Computed values

Calculations on a surface W atom (bonded to 10 W, and to Cl and Ti of the adsorbate; 0.1 Å above the adsorbate-free surface's top heavy atom; one of 2 alike) beside the adsorbed product of the step TiCl3* → TiCl2* + Cl* (earlier: TiCl4 dissociates at its bond to Cl) on adsorbate-free W(110) (surface coverage 0.88 nm⁻²) with r2SCAN+rVV10 (remark: the product may have lower forms) yield a shortest bond length W-W of 2.70 Å, a longest bond length W-W of 3.21 Å, a bond length W-Cl (to the adsorbate) of 2.57 Å and a bond length W-Ti (to the adsorbate) of 2.96 Å.